DFT results

Calculations on interstitial Zn in diamond-cubic Ge (Fd-3m) (neutral) with DFT-r2SCAN yield a distance from Zn to Ge (the 4 nearest Ge) of 2.56 Å and a distance from Zn to Ge (the 5th to 10th nearest Ge) of 2.88 Å.